| crystal | space group | case | theory | remark | result | observed |
|---|---|---|---|---|---|---|
| GaFeMn$_{4}$(001) surface | C2/m | - | r²SCAN | - | r²SCAN ΔE$_{ads}$(O) -1.38 eV; r²SCAN ΔE$_{ads}$(C) 1.15 eV; r²SCAN adsorption energy difference ΔE_C* − ΔE_O* 2.53 eV | - |
| Pb15Tm8MgSb8O48 | P1 | - | r2SCANh | 4f moments left out | total magnetic moment per atom 0.0 Bohr magnetons per atom | - |
| Ba3CaPb2O8 | Pm | (110) surface | r²SCAN | - | γ$_{surf}$ 0.6 J/m^2 | - |
| Ta$_{4}$TiS$_{10}$ | R3m | - | r2SCAN+rVV10 | - | elongation of the crystal's equilibrium form 1; relative area of the most exposed facet family in the Wulff construction 69 %; weighted surface energy of the Wulff shape 0.40 J/m^2 | - |
| Sb8Te3 | R-3m | - | r2SCAN+D4 | - | elongation of the crystal's equilibrium form 1; Wulff shape flatness 2.3; relative area of the most exposed facet family in the Wulff construction 53 %; weighted surface energy of the Wulff shape 0.30 J/m^2; E$_{form}$ (5 nm NP) 0.039 eV per atom | - |
| K4HfTe4 | P42/nmc | - | r2SCAN+rVV10 | - | bulk modulus K 17 GPa | - |
| Ca$_{5}$Ge$_{3}$(001) surface | I4/mcm | - | r²SCAN | - | γ$_{surf}$ 0.9 J/m^2 | - |
| ZnCu$_{2}$GeTeS$_{3}$ | Cm | Zr$_\text{Cu}$ | the study of a defect (r2SCAN, along one configuration coordinate) | - | FWHM of the defect emission band at room temperature 0.38 eV; Huang-Rhys factor of the defect 35.0 | - |
| Al$_{2}$SrTe$_{2}$Se$_{2}$ | Cccm | - | r2SCAN+rVV10 | - | calculated bandgap 2.5 eV | - |
| Sn$_{4}$SbSe$_{7}$(001) surface | Cm | - | RPBE | - | γ$_{surf}$ 0.0 J/m^2 | - |
| BiYSe$_{3}$ | Pnma | - | HSE06+D3 | - | calculated bandgap 1.6 eV | - |
| CaCu2Si2 | I4/mmm | - | r2SCAN+rVV10 | - | bulk modulus K 104 GPa | bulk modulus 93 GPa |
| GaZr$_{2}$C(0001) surface | P6$_{3}$/mmc | - | the study of adsorption in HSE06 (starting from r2SCAN's structures) | - | DFT-HSE06 adsorption energy of atomic hydrogen -1.59 eV; DFT-HSE06 adsorption energy of atomic nitrogen -2.75 eV; difference in adsorption energies (H minus N) at the HSE06 level 1.161 eV | - |
| ordered Ga$_{0.5}$Al$_{1.5}$O$_{3}$ | P$\bar{1}$ | Al$_\text{i}$ | the study of a defect (r2SCAN, against HSE06's band edges) | - | defect formation energy E$_{f}$ (E$_{F}$ at midgap, most favorable chemical potentials) 4.59 eV; formation energy of the interstitial with the Fermi level at midgap, referenced to the pure element 1.36 eV | - |
| WCs$_{2}$F$_{7}$ | C2/c | - | r2SCAN+U | - | calculated minimum direct band gap 2.18 eV | - |
| ordered Mg$_{0.75}$Zn$_{0.25}$Se(210) surface | P$\bar{4}$3m | - | the study of adsorption in HSE06 (starting from r2SCAN's structures) | - | adsorption energy E$_{ads}$ of CO calculated with the HSE06 hybrid functional -0.44 eV | - |
| ZnCd$_{2}$O$_{3}$ | Cmc2$_{1}$ | face: (0 1 0) | a search for surface states (r2SCAN) | - | calculated energy range of the band gap covered by surface states 0.21 eV; calculated extension of filled surface states into the gap from the valence band edge 0.21 eV; calculated intrusion of empty surface bands into the bulk gap 0.00 eV | - |
| WAu$_{2}$O$_{4}$ | P$\bar{1}$ | - | r²SCAN | - | bulk modulus K 58 GPa | - |
| Lu17Al6OsO36 | P1 | (101) surface | r²SCAN | may be polar | γ$_{surf}$ 1.7 J/m^2 | - |
| MoCdTeO$_{6}$ | P$\bar{4}$2$_{1}$m | - | a fit to the RPA's screening (on r2SCAN's bands) | - | inverse screening length 1.36 Å⁻¹ | - |
| SnAu$_{2}$Mg$_{3}$ | P$\bar{3}$m1 | - | r²SCAN | - | total magnetic moment per atom 0.0 Bohr magnetons per atom | - |
| AlBiSe$_{3}$ | Ama2 | neutral V$_\text{Se}$, Se-rich chemical potentials | r2SCAN+D4 | - | E$_{f}$ 2.7 eV | - |
| RbSrCO$_{3}$F | P$\bar{6}$m2 | - | an estimate of Ce³⁺'s light (r2SCAN+U ΔSCF and a learned potential's force constants, scaled to measurement) | - | estimated Ce³⁺ 5d→4f emission energy 3.74 eV | - |
| Fe2NiB | I-4 | (121) surface | r²SCAN | - | γ$_{surf}$ 2.6 J/m^2 | - |
| Ta$_{5}$HfC$_{6}$ | C2/m | - | r²SCAN | - | γ (most stable face and termination) 1.77 J/m^2; work function Φ for the most stable facet and termination 3.43 eV | - |
| Fe$_{12}$Mn$_{17}$(110) surface | I$\bar{4}$3m | - | r²SCAN | - | r²SCAN ΔE$_{ads}$(O) -1.40 eV; r²SCAN ΔE$_{ads}$(C) 1.80 eV; r²SCAN adsorption energy difference ΔE_C* − ΔE_O* 3.19 eV | - |
| MnCoGa | P-3m1 | (11-20) surface | r²SCAN | - | workfunction 4.6 eV | - |
| ordered Mg$_{0.2}$Hg$_{0.8}$Te | I$\bar{4}$ | - | r²SCAN | - | calculated bandgap 0.2 eV | - |
| chalcopyrite InLiSe$_{2}$ | - | - | r²SCAN | - | bulk modulus K 34 GPa | - |
| Ti2IrGa3 | P63/mmc | (21-30) surface | r²SCAN | - | workfunction 4.2 eV | - |
| Sn$_{3}$Pd$_{12}$Ta | P4/mmm | - | r²SCAN | - | total magnetic moment per atom 0.0 Bohr magnetons per atom | - |
| AgCd2GaS4 | Pmn21 | (110) surface | HSE06, as a correction to r2SCAN+rVV10 | - | HSE06-calculated ionization energy (IE) 6.51 eV; electron affinity (EA) from the HSE06 hybrid functional 4.26 eV | - |